At the PBE0-D3(BJ)/SMD//B3LYP-D4 level, the H3PO4-assisted Si-O hydrolysis step in aqueous etching of SiO2 (modeled by the Si(OSiH3)(OH)F-OSiH3 cluster) (3 further explicit waters, etchant at 1 mol/L, associative path) (remark: this method missed its lab check) shows a free energy of the H-transfer transition state TS3 relative to the isolated reactants at 25 °C of 48.9 kJ/mol.

At the LC-ωPBE-D3(BJ)/SMD//B3LYP-D4 level, silicon nitride Si-N scission by OH⁻ with N(CH3)4⁺ (aqueous, cluster model Si(NH2)(OH)2-NH2) (3 further explicit waters, etchant at 1 mol/L, its parts already together, associative path) (remark: this method missed its lab check; in ωB97M-V/SMD it lies below a neighboring minimum, so is no barrier from that side) shows a TS3 free energy vs. free reactants (H transfer with Si-N bond rupture, 25 °C) of 10.5 kJ/mol.

At the r2SCAN-D4/SMD//B3LYP-D4 level, the aqueous cleavage of the Ga-As bond of Ga(OH)2(H2O)-AsH2 (a cluster model of GaAs) by HF (no further explicit waters, etchant at 1 mol/L, a path on which the metal first binds the new group) (remark: this method missed its lab check; in ωB97M-V/SMD it lies below a neighboring minimum, so is no barrier from that side; the vibrations don't confirm a saddle; includes the metal's uptake of water; the metal may hold too few waters) shows a ΔG(TS3, Ga–As cleavage) vs. separated reactants at 25 °C of -18.5 kJ/mol.

According to ωB97M-V/C-PCM//B3LYP-D4, the Si-Si bond scission of the silicon model cluster SiH3-SiH3 by F⁻ in water (1 further explicit water, etchant at 1 mol/L, associative path) (remark: this method missed its lab check; no saddle was found, so a constrained structure stands in for it; with so few waters the separated reactants lie too high, so the etchant seems too reactive) has a free energy of the Si–O bond-forming transition state TS3 relative to the isolated reactants at 25 °C of 43.2 kJ/mol.

At the ωB97M-V/C-PCM//B3LYP-D4 level, OH⁻-mediated scission of the Si–As bond in SiF3–AsH2 in water (Si:As cluster model) (3 further explicit waters, etchant at 1 mol/L, associative path) (remark: this method missed its lab check; in ωB97M-V/SMD it lies below a neighboring minimum, so is no barrier from that side) shows a free energy of the H-transfer transition state TS3 relative to the isolated reactants at 25 °C of -52.1 kJ/mol and a fourth transition-state free energy with respect to infinitely separated reactants (hydrogen transfer, 25 °C) of -42.1 kJ/mol.

At the ωB97M-V/C-PCM//B3LYP-D4 level, H3O⁺-promoted hydrolysis of the Ge–O bond of the SiGe oxide model cluster Ge(OH)3-OSiH3 in water (4 further explicit waters, etchant at 1 mol/L, associative path) (remark: this method missed its lab check; in ωB97M-V/SMD it lies below a neighboring minimum, so is no barrier from that side; probably too high, as the hydronium must stay beside the bond) shows a free energy of the H-transfer transition state TS3 relative to the isolated reactants at 25 °C of 53.2 kJ/mol and a ΔG(TS4) vs. separated reactants (Ge–O cleavage, 25 °C) of 56.5 kJ/mol.

At the r2SCAN-D4/SMD//B3LYP-D4 level, aqueous-phase scission of the aluminum–phosphorus bond in Al(OH)2(H2O)-PH2 (a molecular model for AlP) by HF (3 further explicit waters, etchant at 1 mol/L, a path on which the metal first binds the new group) (remark: this method missed its lab check; no saddle was found, so a constrained structure stands in for it; includes the metal's uptake of water; the metal may hold too few waters) shows a ΔG(TS3, Al–P cleavage) vs. separated reactants at 25 °C of -98.7 kJ/mol.

According to r2SCAN-D4/SMD//B3LYP-D4, the aqueous cleavage of the Ge-O bond of Ge(OH)3-OGe(OH)3 (a cluster model of GeO2) by HF (2 further explicit waters, etchant at 1 mol/L, associative path) (remark: this method missed its lab check; the vibrations don't confirm a saddle) has a ΔG(TS3, Ge–O cleavage) vs. separated reactants at 25 °C of 15.7 kJ/mol.

At the ωB97M-V/SMD//B3LYP-D4 level, HF2⁻ attack, with NH4⁺, on the Si-Si bond of Si(OH)F-Si in water, at an edge site of a ten-atom Si cluster capped with H that models a Si(100) surface (3 further explicit waters, etchant at 1 mol/L, its parts already together, associative path) (remark: this method missed its lab check; in ωB97M-V/SMD it lies below a neighboring minimum, so is no barrier from that side) shows a free energy of the third transition state (2 hydrogen transfers) relative to the isolated reactants at 25 °C of 30.5 kJ/mol.

At the r2SCAN-D4/SMD//B3LYP-D4 level, the F⁻-induced scission of the Sn–O bond of SnF3-OSi(OH)3 (a model cluster for Sn silicate) in water (3 further explicit waters, etchant at 1 mol/L, a path on which the metal first binds the new group) (remark: this method missed its lab check; no saddle was found, so a constrained structure stands in for it; includes the metal's uptake of water; the metal may hold too few waters; forms with a further bridge, which can be much lower, were left out) shows a ΔG(TS3, Sn–O cleavage) vs. separated reactants at 25 °C of -108.7 kJ/mol.

According to ωB97M-V/SMD//B3LYP-D4, the aqueous cleavage of the B-O bond of B(OH)F-OSi(OH)3 (a cluster model of borosilicate glass) by HF with H3PO4 (3 further explicit waters, etchant at 1 mol/L, its parts already together, associative path) (remark: this method missed its lab check; no saddle was found, so a constrained structure stands in for it) has a ΔG of TS3 vs. separated reactants (B-O bond breaking, 2 H transfers, 25 °C) of 27.6 kJ/mol.

According to r2SCAN-D4/SMD//B3LYP-D4, aqueous-phase scission of the indium–arsenic bond in In(OH)2(H2O)-AsH2 (a molecular model for InAs) by HF (no further explicit waters, etchant at 1 mol/L, a path on which the metal first binds the new group) (remark: this method missed its lab check; in ωB97M-V/SMD it lies below a neighboring minimum, so is no barrier from that side; includes the metal's uptake of water; the metal may hold too few waters) has a ΔG(TS3, In–As cleavage) vs. separated reactants at 25 °C of 20.1 kJ/mol.

At the r2SCAN-D4/SMD//B3LYP-D4 level, aqueous-phase scission of the zirconium–oxygen bond in Zr(OH)3-OZr(OH)3 (a molecular model for ZrO2) by HF (1 further explicit water, etchant at 1 mol/L, a path on which the metal first binds the new group) (remark: this method missed its lab check; no saddle was found, so a constrained structure stands in for it; includes the metal's uptake of water; the metal may hold too few waters; forms with a further bridge, which can be much lower, were left out) shows a ΔG(TS3, Zr–O cleavage) vs. separated reactants at 25 °C of -22.3 kJ/mol.

At the LC-ωPBE-D3(BJ)/SMD//B3LYP-D4 level, the HF2⁻-mediated aqueous cleavage of the Ge-Ge bond of Ge(OH)-Ge at a cage corner, in a ten-atom germanium cluster model capped with H mimicking a (111) face (3 further explicit waters, etchant at 1 mol/L, associative path) (remark: this method missed its lab check; in ωB97M-V/SMD it lies below a neighboring minimum, so is no barrier from that side) shows a free energy of the third transition state (2 hydrogen transfers) relative to the isolated reactants at 25 °C of 149.9 kJ/mol and a fourth transition-state free energy with respect to infinitely separated reactants (hydrogen transfer, 25 °C) of 142.2 kJ/mol.

At the ωB97M-V/C-PCM//B3LYP-D4 level, the aqueous cleavage of the Si-N bond of Si(NH2)2(OH)-NHSiH3 (a cluster model of silicon nitride) by F⁻ (6 further explicit waters, etchant at 1 mol/L, associative path) (remark: this method missed its lab check; in ωB97M-V/SMD it lies below a neighboring minimum, so is no barrier from that side) shows a TS3 free energy vs. free reactants (H transfer with Si-N bond rupture, 25 °C) of 46.8 kJ/mol.

At the r2SCAN-D4/SMD//B3LYP-D4 level, the reaction Si(OH)3-OSn(OH)3 + H2O assisted by H3PO4 (aqueous Si–O cleavage, Sn silicate cluster model) (3 further explicit waters, etchant at 1 mol/L, associative path) (remark: this method missed its lab check; in ωB97M-V/SMD it lies below a neighboring minimum, so is no barrier from that side; includes the metal's uptake of water; the metal may hold too few waters; forms with a further bridge, which can be much lower, were left out) shows a free energy of the H-transfer transition state TS3 relative to the isolated reactants at 25 °C of -16.4 kJ/mol.